Calculated properties

a W vacancy near the interface of amorphous Al2O3 on monolayer WSe2, 3.2 Å into the monolayer WSe2 from interface 2, at a site bonded to 6 Se / TASK (remark: one site in one model; includes a wider rearrangement of the stack; the carrier is trapped on other atoms nearby; not converged with the cell's size; a broken-symmetry spin state; the same calculation in HSE06 missed its lab check) / energy separation from the monolayer WSe$_{2}$ VBM up to the (-1/-3) transition level: 1.18 eV